Computed values

When orthorhombic BaAgAlGa2 (Imm2, #44) is calculated with SevenNet-l3i5 (machine-learned potential), the lowest optical phonon at the zone centre (negative if imaginary) is 42.60 cm⁻¹.
When orthorhombic Al2BAs3 (Imm2, #44) is calculated with DFT (PBEsol), the lowest optical phonon at the zone centre (negative if imaginary) is 88.50 cm⁻¹.